Calculated properties

Calculations on an O atom (bonded to 2 In and 1 Ga; 3.18 Å from the defect) at interstitial H (charge +1; as a hydroxyl; nearest metals Ga at 2.4 Å, In at 2.7 Å, Zn at 2.9 Å, In at 2.9 Å and Zn at 3.2 Å) in InGaZnO4 (amorphous, low density, 4.75 g/cm³) with DFT (r2SCAN) (remark: such values missed their lab check; a learned potential made the glass) yield a quadrupole coupling C_Q of ¹⁷O of 5.21 MHz and a field-gradient asymmetry η of 0.34. Calculations on lutetium-doped Al0.67Sc0.33N, rocksalt phase, doping level 2.08% of cation sites (stress-free, Al31Sc16LuN48 SQS supercell, one configuration) with r²SCAN+rVV10 yield a volume per cation site of 18.93 Å³. Calculations on a pair of neutral P and Se atoms in vacuum (lowest-energy electronic solution found, vs. two non-interacting atoms) with scalar-relativistic ωB97M-V (remark: not checked against measurements) yield an interaction energy (1.8 Å apart) of -2.825 eV and an interaction energy (2 Å apart) of -3.787 eV. With LAK on r²SCAN geometries, we obtain for an In atom (bonded to 5 O; to 6 O without the defect; 3.33 Å from the defect) at interstitial H (charge -1; as H on metal; nearest metals Zn at 1.6 Å, Zn at 1.8 Å, Zn at 2.3 Å, Zn at 3.1 Å and In at 3.3 Å) in a-InZnO (In:Zn = 1:2) (remark: such values missed their lab check, which had only other elements; a learned potential made the glass; usually not the lowest form at this charge; includes a lasting rearrangement of the glass) a quadrupole coupling C_Q of ¹¹⁵In of 86 MHz. Calculations on the nearest metal to an H on metal at interstitial H (charge -1) in amorphous In-Ga-Zn oxide (In:Ga:Zn = 1:4:1) with DFT (r2SCAN) (remark: such values missed their lab check; a learned potential made the glass; some sites include a lasting rearrangement of the glass; most sites probably have a lower form) yield a size of the quadrupole coupling C_Q of ⁷¹Ga (mean over 6 sites where that is Ga) of 19.3 MHz, a size of the quadrupole coupling C_Q of ⁷¹Ga (lowest of 6 sites where that is Ga) of 10.5 MHz, a size of the quadrupole coupling C_Q of ⁷¹Ga (highest of 6 sites where that is Ga) of 23.5 MHz and a scatter (1σ) of the size of the quadrupole coupling C_Q of ⁷¹Ga (over 6 sites where that is Ga) of 5.2 MHz. With r²SCAN+rVV10, we obtain for the reaction HfCl4 → HfCl3* + Cl* at a full inhibitor layer of (dimethylamino)trimethylsilane (bound by SiMe3(NMe2) + H* → SiC3H9* + C2H7N; 2.8 per nm²), less one molecule per cell, on Cu2O(100) with a bridging OH density of 5.6 nm⁻², as a model of the native oxide on Cu (in-plane cell area 1.43 nm²) (remark: not checked against measurements; from a constrained structure, not a true saddle) a transition-state energy (relative to the separated reactants) of -1.40 eV, an activation barrier (from the adsorbed state) of 0.32 eV and a shift of the transition-state energy by the inhibitor (inhibited less uninhibited surface, each at its best site) of -0.17 eV. With r²SCAN with semicore states, we obtain for a Zn atom (bonded to 4 O at 1.90 to 2.06 Å) (the higher in coupling of 2 such) in non-crystalline In–Ga–Zn oxide with [In]:[Ga]:[Zn] = 1:1:4 (pristine, quenched model 2) (remark: such values missed their lab check; a learned potential made the glass) a quadrupole coupling C_Q of ⁶⁷Zn of 19.9 MHz. Calculations on the homogeneous gas reaction in which HfI4 and AlH3 swap ligands to yield HfHI3 and AlH2I with collision-limit rate theory on PBE0-D3(BJ)//ωB97X-D3(BJ) (remark: not checked against measurements; no saddle was found, and the real rate may be far lower) yield a log10 of an upper bound on the rate constant in cm³ molecule⁻¹ s⁻¹ (100 °C, high-pressure limit) of -13.2, a log10 of an upper bound on the rate constant in cm³ molecule⁻¹ s⁻¹ (200 °C, high-pressure limit) of -11.9, a log10 of an upper bound on the rate constant in cm³ molecule⁻¹ s⁻¹ (300 °C, high-pressure limit) of -11.0 and a log10 of an upper bound on the rate constant in cm³ molecule⁻¹ s⁻¹ (400 °C, high-pressure limit) of -10.4.